PBEsol+DMFT at 600 K with a fixed double counting, paramagnetic gives Ti5Co2AlC5 (titanium cobalt aluminum carbide) (space group P4/mmm, No. 123) (double counting: fixed, bands: pbesol, kelvin: 600) a DMFT gap in the paramagnetic phase of 0.0 eV, a DMFT mass enhancement of 1.46, a DMFT electronic specific heat coefficient per formula unit of 15.6 mJ/(mol K²), a max. long-lived local moment m_z (DMFT, PM phase) of 0.32 μB and a largest equal-time local moment along one axis in DMFT of 1.51 μB.
r2SCAN+U+rVV10 predicts that FeWCl6 (iron tungsten chloride) (space group P-31m, No. 162) has a density of 3.84 g/cm³ and an energy relative to competing phases of 45 meV atom⁻¹.
HSEsol gives Ca4As6O19 (space group I23, No. 197) a cell volume per atom of 11.0 Å³ per atom.
HSE06 gives Al6WO12 (space group P-1) a cell volume per atom of 9.1 Å³ per atom.
r2SCAN+U gives Cr2GeO5 (space group I41/amd, No. 141) a cell volume per atom of 11.5 Å³ per atom.
r2SCAN+U predicts that LiNi5CoO8 (space group Immm) has a cell volume per atom of 9.3 Å³ per atom.
r2SCAN gives BaCu2O3 (barium copper oxide) (space group Fdd2, No. 43) a total magnetic moment per atom of 0.00 μ_B/atom.
r2SCAN predicts that Zr8C4N3 (space group C2/m, No. 12) has a total magnetic moment per atom of 0.00 μ_B/atom.
r2SCAN+rVV10 gives AlWO5 (aluminum tungsten oxide) (space group Pc, No. 7) a cell volume per atom of 11.2 Å³ per atom.
optB86b-vdW predicts that silicon monoselenide (space group Pnma, No. 62) has a total magnetic moment per atom of 0.00 μ_B/atom.
r2SCAN+U gives NiSc2O4 (space group Cmc21) a formation energy from the elements of -3.09 eV/atom.
r2SCAN predicts that Sr2MgIn2N4 (strontium magnesium indium nitride) (space group C2/m, No. 12) has a density of 5.41 g/cm³, an energy relative to competing phases of 219 meV atom⁻¹ and an E_coh per atom of 3.66 eV/atom.
r2SCAN+rVV10 predicts that Zn3Sb2P4 (space group P-1, No. 2) (nonmagnetic calculation) has a cell volume per atom of 23.2 Å³ per atom.
spin-polarised G0W0@HSE06 (with r2SCAN+U's spin-orbit coupling added) predicts that CuMn(CO3)2 (space group P21/c) has an exchange splitting of the conduction band minimum from G0W0 on top of HSE06 including spin-orbit coupling of 0.00 eV, a G0W0(HSE06) quasiparticle gap including SOC of 4.64 eV and an onset of unoccupied d states measured from E_C (G0W0+SOC, HSE06 starting point) of 0.00 eV.
r2SCAN gives SnSi5 (tin silicide) (space group P-3m1, No. 164) a total magnetic moment per atom of 0.00 μ_B/atom.
r2SCAN+U predicts that manganese ferrite (space group Pc, No. 7) has a total magnetic moment per atom of 0.00 μ_B/atom. As measured, MnFe2O4 (spinel, Fd-3m) has a saturation moment per atom of 0.714 μB (0 K).
r2SCAN+rVV10 predicts that Ta(CN2)N (space group Pmn21, No. 31) has a total magnetic moment per atom of 0.00 μ_B/atom.
PBE0 predicts that Ruddlesden-Popper Sr2TiO4 (space group I4/mmm) has a total magnetic moment per atom of 0.00 μ_B/atom.
r2SCAN predicts that LaZrO2 (lanthanum zirconium oxide) (space group P21212, No. 18) has a largest local moment of 0.02 μB, a magnetisation μ_0M of 0.01 T and a Fermi-level spin polarization magnitude of 10 %.
r2SCAN+rVV10 gives Ta3SiBi2 (space group P1, No. 1) a formation energy from the elements of -0.23 eV/atom.
HSE06 fit to orders, Monte Carlo predicts that orthorhombic lanthanum titanium trioxide (space group Pnma, No. 62) (transition: Néel) has a Néel temperature from HSE06 energy mapping of 14 K. In experiments on LaTiO3 (Pnma), the Néel temperature is 146 K (orthorhombic distorted perovskite, neutron and x-ray diffraction).
r2SCAN predicts that Ir2MnSn intermetallic (space group Cmmm, No. 65) has a largest local moment of 3.94 μB, a magnetisation μ_0M of 0.00 T, a Fermi-level spin polarization magnitude of 0.00 % and an energy gain of the FM state over the most stable alternative spin configuration of -112 meV per magnetic atom.
r2SCAN predicts that Nb6Mn6BeSi5 (niobium manganese beryllium silicide) (space group P-62m, No. 189) has a modulus of rigidity of 117 GPa and a Young's modulus E of 283 GPa.
r2SCAN+U predicts that Mn2FeWO6 (manganese iron tungsten oxide) (space group P1, No. 1) has a formation energy from the elements of -2.01 eV/atom.